DFT results

amorphous SiO2 surface with an OH density of 4.1 nm⁻², reaction O-[C10H23Si]* + MoO2Cl2 → O-MoOCl2(O[C10H23Si])* at a full inhibitor layer of (dimethylamino)dimethyl(octyl)silane (bound by SiMe2(nOct)(NMe2) + H* → SiC10H23* + C2H7N; 2.8 per nm²), less one molecule per cell,, 1.45 nm² periodic slab model by r²SCAN+rVV10 (remark: one patch of a glass that a learned potential made; the reference layer relaxed to a lower form; the slab has a lower form) => Bader charge of the reacting Si atom at the transition state 2.96 e, Bader charge of the reacting Mo atom at the transition state 2.53 e